Zn2PN3 (space group Cmc2_1) / WC / E_form -0.62 eV/atom
BeHg4Te5 (space group Cm) / revTPSS / volume per atom 32.9 Å³/atom
La2PdIn2 (space group C2/m), (010)-oriented surface, 4.0 Å thick / r2SCAN / average distance from each atom to its closest neighbor 2.796 Å / slab thickness d between the centres of the outermost atoms 3.005 Å / minimum distance between any two atoms 2.705 Å
LaRhP (space group I4_1md) / vdW-DF-cx (remark: doubtful: it includes the strain energy of another functional's geometry) / E_form -1.28 eV/atom
Cu4Al (space group I4/m) / PET-OMat-S (machine-learned potential) / volume per atom 12.2 Å³/atom
Sr4IrO6 (space group R-3c) / r2SCAN (remark: doubtful: the cells may differ in a second way, such as a distortion that only some of them made, so their differences needn't come from the stated change) / calculated largest E_g near the Fermi energy 2.489 eV / calculated HOMO-LUMO energy gap ΔE_HL 0.000 eV
Pb2HgS3 (space group C2/m), (001)-oriented surface, 12.0 Å thick / LDA (remark: doubtful: it includes the strain energy of another functional's geometry) / surface formation energy 0.28 J m⁻²
GaAl6As6Sb (space group R3m), Sb_Al⁰ (site 4 of 6), 42-atom simulation cell, with respect to the elemental phases / PBEsol+D3 (remark: doubtful: it includes the strain energy of another functional's geometry) / defect formation enthalpy ΔH_f 2.46 eV